Crystal	Symmetry	System	Functional	Result	observed
rocksalt gallium nitride	-	-	GGA-PBE	mass per unit volume 7.127 g cm⁻³; average nearest-neighbor distance 2.137 Å; lattice parameter a 4.273 Å; minimum nearest-neighbour distance for Ga 2.137 Å	GaN (hexagonal, P63mc): density 6.1 g/cm³ (293 K)
GeSi11	Cm	ε_biax = -2.4% in the (001) plane	Tersoff (force field)	volume per atom 20 Å3/atom	-
silver bismuth selenide	I4_1/amd	-	GGA-PBEsol	mass per unit volume 8.227 g cm⁻³; average nearest-neighbor distance 2.834 Å; lattice parameter a 5.770 Å; cell length c 11.51 Å; minimum nearest-neighbour distance for Bi 2.886 Å	AgBiSe2 (P-3m1): density 7.95 g/cm³ (300 K, X-ray density)
rubidium mercury arsenide RbHg4As3	P4/mmm	-	GGA-PBEsol	formation energy from the elements -0.2 eV/atom	-